{"compound": "C9H4BrN3S2", "space_group": "#14", "method": "rVV10", "hole mass (harmonic mean over directions) [m_e]": 3.236}
{"compound": "SnGe4Si7", "space_group": "#8", "system": "-2% (010) biaxial strain", "method": "GFN1-xTB (tight binding)", "volume [Å³ per atom]": 23.0}
{"compound": "NaAgCo2O3", "space_group": "#15", "method": "PBE+U", "lattice constant a [Å]": 13.21, "lattice constant b [Å]": 10.49, "lattice constant c [Å]": 5.778, "β of the conventional cell [°]": 114.2}
{"compound": "nickeline (nickel arsenide)", "space_group": "#194", "method": "WC", "density of states within about 0.2 eV of the Fermi level [states/eV per atom]": 0.579, "mean Fermi velocity [10⁵ m/s]": 5.385}
{"compound": "LiUO3", "space_group": "#167", "method": "PBEsol+SOC", "largest spin moment on one atom [μB]": 0.782, "largest orbital moment on one atom, in size [μB]": 1.046}
{"compound": "Ca2Ir4InSi3", "space_group": "#115", "method": "HSE06", "bulk modulus [GPa]": 158}
{"compound": "HfRhIn5", "space_group": "#123", "method": "HSE06", "elastic constant C33 [GPa]": 152.2, "elastic constant C44 [GPa]": 31.76, "Poisson's ratio (Hill average)": 0.325, "longitudinal speed of sound in a polycrystal [km/s]": 3.906, "transverse speed of sound in a polycrystal [km/s]": 1.989, "elastic Debye temperature [K]": 238.6}
{"compound": "Al4MnPd5", "space_group": "#123", "method": "SevenNet-l3i5 (machine-learned potential)", "remark": "not the ground state; doubtful: it relaxed to a cell whose proportions differ from the given one's by over 8%", "shear modulus (Hill average) [GPa]": 27.52, "Young's modulus (Hill average) [GPa]": 77.26, "elastic constant C11 [GPa]": 173.6, "elastic constant C12 [GPa]": 128.9, "elastic constant C13 [GPa]": 126.7, "elastic constant C33 [GPa]": 130.5}
{"compound": "oxygen", "space_group": "#67", "method": "HSE06+D3", "calculated band gap [eV]": 2.05}
{"compound": "bromoform (CHBr3)", "space_group": "#173", "system": "4 GPa", "method": "LDA", "remark": "doubtful", "hole mass (harmonic mean over directions) [m_e]": 1.532}
{"compound": "IrNi6Ag", "space_group": "#123", "method": "HSE06", "density of states within about 0.2 eV of the Fermi level [states/eV per atom]": 0.291, "spin polarisation near the Fermi level [%]": -27.34, "largest spin moment on one atom [μB]": 1.036}
{"compound": "perovskite yttrium chromite", "method": "vdW-DF", "remark": "not the ground state", "magnetic moment [μB per atom]": 0.60}